First-principles data

Ta$_{3}$MoC$_{4}$ (Pm-3m); PBEsol; heat of formation: -0.5 eV atom⁻¹